| Compound | Space group | System | Theory | Remark | Result |
|---|---|---|---|---|---|
| PtPd2Al | I4/mcm | - | mBEEF | - | D(E) averaged from about 0.2 eV below to about 0.2 eV above EF 0.543 states/eV per atom |
| (001) NiCu2Sn4 surface | C2/m | slab thickness = 10.3 Å | r²SCAN+rVV10 | - | specific surface energy 0.91 J m⁻² |
| (11-20) SnSi3C surface | R3m | slab thickness = 5.5 Å | HSE06 | doubtful: it includes the strain energy of another functional's geometry | specific surface energy 0.89 J m⁻² |
| (11-20) Co3Ag surface | P-6m2 | slab thickness = 3.9 Å | PBEsol | - | total magnetic moment per atom 1.39 Bohr magnetons per atom |
| (11-20) In2Ga2N3As surface | P3m1 | slab thickness = 8.9 Å | r2SCAN | - | ⟨dNN⟩ 2.020 angstrom; slab thickness d between the centres of the outermost atoms 8.602 angstrom; min. internuclear distance 1.830 angstrom |
| Lu2ZrO5 | Cmcm | (001) surface, 5.4 Å film | HISS+SOC | - | ionization potential 5.74 eV |
| CrRu5Al4 | P4/mmm | - | PBEsol | - | total magnetic moment per atom 0.10 Bohr magnetons per atom |
| (010) Cu2CdGeS3Se surface | Cm | slab thickness = 11.7 Å | r²SCAN+rVV10 | - | electron affinity χ 4.51 eV |
| MgCd2ZnO4 | P2/m | neutral O vacancy (next to 3 Cd, 1 Mg and 2 Zn), 32-atom cell, from the pure elements | r2SCAN | - | E_f 3.60 eV |
| (100) ordered GaAs0.6Sb0.4 surface | I-4m2 | slab thickness = 6.2 Å | HSE06 | - | electron affinity χ 4.53 eV |
| Y5IrRhO12 | C2 | - | SevenNet-0 (machine-learned potential) | - | mean atomic volume 13.5 Å3/atom |
| Sc6PdSi2 | P31m | neutral vacant Si site (Va(Si)), 27-atom supercell | N12 | - | D(E) averaged from about 0.4 eV below to about 0.4 eV above EF 1.367 states/eV per atom |
| Mg6ZrO8 | Fm-3m | P substituting for O (P(O)) (5-fold site), 1 of 32 replaced | PBEsol | - | cell spin magnetic moment 1 μB; largest atomic spin magnetic moment 0.477 μB |
| Ca5GaGe2 | I4/mcm | Si substituting for Ga (Si(Ga)), 1 of 4 replaced | r²SCAN+SOC | doubtful: it includes the strain energy of another functional's geometry | substitutional energy -0.34 eV |
| (110) RhCo4Al5 surface | P4/mmm | slab thickness = 8.1 Å | r2SCAN | - | ⟨dNN⟩ 2.422 angstrom; slab thickness d between the centres of the outermost atoms 6.276 angstrom; min. internuclear distance 2.368 angstrom |
| LiAuC2 | P-6m2 | (11-20) surface, 9.4 Å film | HSE06 | - | ⟨dNN⟩ 1.671 angstrom; slab thickness d between the centres of the outermost atoms 7.842 angstrom; min. internuclear distance 1.235 angstrom |
| (11-20) ZrFeSb surface | P63mc | slab thickness = 10.8 Å | r²SCAN+rVV10 | - | D(E) averaged from about 0.2 eV below to about 0.2 eV above EF 0.522 states/eV per atom; spin polarisation near the Fermi level -2.08 %; largest atomic spin magnetic moment 2.821 μB |
| Mn2Hf2ZrS8 | C2 | - | PET-OMat-S (machine-learned potential) | - | polycrystalline transverse sound velocity 2.208 km/s; θD^el 264.2 K |
| (11-20) TaWMo4Al2 surface | R-3m | slab thickness = 6.6 Å | PBEsol | - | D(E) averaged from about 0.2 eV below to about 0.2 eV above EF 1.014 states/eV per atom |
| Fe4CoSi | P4/mmm | (101) surface, 10.6 Å film | HISS | - | work function Φ 3.74 eV |
| SrMg2I6 | C2/m | - | LDA | - | conduction-band effective mass 0.38 m0 |
| SrCaO2 | P4/mmm | (110) surface, 12.4 Å film | PBEsol | - | ionization potential 3.67 eV |
| AgCu4F8 | C2/m | - | BEEF-vdW | - | largest atomic spin magnetic moment 0.579 μB |
| (100) Tl5BiTe4 surface | C2/m | slab thickness = 9.6 Å | HISS | - | electron affinity χ 3.11 eV |
| Hf3ZrTa2W2Si4 | Pm | - | MACE-MPA-0 (machine-learned potential) | - | bulk modulus 202 GPa |
| InGaSe3 | P21/m | - | rVV10 | - | bulk modulus 27 GPa |
| Pb3S2Se | P21/m | (010) surface, 4.2 Å film | r2SCAN | - | ionization potential 4.96 eV |
| ordered Ge0.75Si0.25 | P3m1 | B substituting for Si (B(Si)) (site 1 of 4), 1 of 12 replaced | PET-OMat-S (machine-learned potential) | - | substitutional energy 1.06 eV |
| (110) Sc2CuS surface | Cmcm | slab thickness = 10.5 Å | r²SCAN+D3(BJ)-ATM | - | D(E) averaged from about 0.2 eV below to about 0.2 eV above EF 0.662 states/eV per atom |
| BaSrIrGa | R3m | (11-20) surface, 4.3 Å film | r2SCAN | - | work function Φ 2.44 eV |
| HfNb2Te6 | C2/m | 2D slab, 1 ML | r²SCAN+D3(BJ) | - | work function Φ 4.86 eV |
| Rb2Li4SbBi | Pmm2 | neutral vacant Rb site (Va(Rb)) (site 2 of 2), 32-atom supercell | HSE06 | - | computed maximum gap around the Fermi energy 1.138 eV; computed energy gap between occupied and unoccupied states 0.000 eV |